DFT results

* carbon-containing [1-10] symmetric tilt boundary Σ11(332) in bcc molybdenum, interstitial occupancy, solute areal density of 1.07×10¹⁴ cm⁻²: r²SCAN + Landauer transport (remark: this method missed its lab check on pure metals' clean boundaries; may not be converged) specific resistance added to the clean boundary's 0.017 fΩ m², specific resistance 0.931 fΩ m², mean electron reflection probability 52.8 %, Landauer conductance per area 0.5675 ×10¹⁵ S/m²
* Si solute at the (10-12)[1-210] STGB in hcp Ru, sitting substitutionally on Ru positions, solute excess counted as 1.46 solute atoms per nm²: LAK + Landauer transport (remark: the same calculation in r2SCAN missed its lab check on pure metals' clean boundaries; may not be converged) specific resistance added to the clean boundary's 0.006 fΩ m², specific resistance 0.556 fΩ m², mean electron reflection probability 49.3 %, Landauer conductance per area 0.8865 ×10¹⁵ S/m²
* fcc Rh Σ9 (221)[1-10] symmetrical tilt grain boundary containing S, interstitial occupancy, solute areal density of 4.62×10¹⁴ cm⁻²: r²SCAN + Landauer transport (remark: this method missed its lab check on pure metals' clean boundaries; may not be converged) specific resistance added to the clean boundary's 0.099 fΩ m², specific resistance 0.504 fΩ m², mean electron reflection probability 53.2 %, Landauer conductance per area 1.056 ×10¹⁵ S/m²
* molybdenum on the Ni sublattice at the Σ3 (112)[1-10] symmetric tilt grain boundary in NiAl with the CsCl structure, boundary loaded with 4.98 solute atoms per nm²: r²SCAN + Landauer transport (remark: this method missed its lab check on pure metals' clean boundaries; may not be converged) specific resistance added to the clean boundary's 0.819 fΩ m², specific resistance 1.11 fΩ m², mean electron reflection probability 53.7 %, Landauer conductance per area 0.4843 ×10¹⁵ S/m²
* cobalt on the Al sublattice at the Σ3 (111)[1-10] symmetric tilt grain boundary in RuAl with the CsCl structure, boundary loaded with 6.49 solute atoms per nm²: PBEsol + Landauer transport (remark: the same calculation in r2SCAN missed its lab check on pure metals' clean boundaries; what a magnetic solute adds depends strongly on the functional; may not be converged; its magnetic state is unsure) specific resistance added to the clean boundary's 0.64 fΩ m², specific resistance 2.14 fΩ m², mean electron reflection probability 74.8 %, Landauer conductance per area 0.3497 ×10¹⁵ S/m²
* interstitial C solute at the asymmetric 52.2° Σ75 (3 -4 0)/(2 -11 10) boundary in fcc Cu, site at rank 1 of 70 in descending stability according to a machine-learned interatomic potential, solute atoms per area 1.04 nm⁻²: r²SCAN + Landauer transport (remark: this method missed its lab check on pure metals' clean boundaries) specific resistance added to the clean boundary's 0.063 fΩ m², specific resistance 0.258 fΩ m², mean electron reflection probability 23.2 %, Landauer conductance per area 0.8972 ×10¹⁵ S/m²
* S_Mo at the (112)[1-10] STGB in C11b MoSi$_2$, boundary loaded with 4.89 solute atoms per nm²: LAK + Landauer transport (remark: the same calculation in r2SCAN missed its lab check on pure metals' clean boundaries; the functionals differ widely on the added resistance; may not be converged; sensitive to the cell, as the crystal has few channels) specific resistance added to the clean boundary's 28.4 fΩ m², specific resistance 44.8 fΩ m², mean electron reflection probability 83.9 %, Landauer conductance per area 0.01873 ×10¹⁵ S/m²
* (101) symmetric tilt grain boundary about the [010] axis in θ-CuAl$_2$, with Si replacing Al, boundary loaded with 1.08 solute atoms per nm²: r²SCAN + Landauer transport (remark: this method missed its lab check on pure metals' clean boundaries; a lower structure of the clean boundary exists; may not be converged) specific resistance added to the clean boundary's 0.033 fΩ m², specific resistance 0.701 fΩ m², mean electron reflection probability 40.6 %, Landauer conductance per area 0.5795 ×10¹⁵ S/m²